DFT (r2SCAN) predicts that an ordered alloy with Zn substituting for 1 of 16 W atoms in W in #229 (neutral W15Zn cell of symmetry Pm-3m, in tension along [100], other stresses relaxed) has a d(W–W) (most elongated W–W bond, tensile strain ε = 12.5%) of 3.611 Å, a d(W–W) (most elongated W–W bond, tensile strain ε = 15%) of 3.681 Å, a d(W–W) (most elongated W–W bond, tensile strain ε = 16.2%) of 3.713 Å and a d(W–W) (most elongated W–W bond, tensile strain ε = 17.5%) of 3.725 Å.